[LAK on r2SCAN geometries] low-density a-InGaZnO4 model with ρ = 5.24 g·cm⁻³, O atom (bonded to 2 In and 1 Ga; to 1 In and 2 Ga without the defect; 1.96 Å from the defect) at an O vacancy (charge +2; the missing O was bonded to 2 In, 1 Ga and 1 Zn; nearest metals Zn at 1.9 Å, Ga at 2.0 Å, In at 2.3 Å, In at 3.1 Å and In at 3.6 Å) (remark: such values missed their lab check; a learned potential made the glass; includes a lasting rearrangement of the glass): ¹⁷O QCC (C_Q) = 4.00 MHz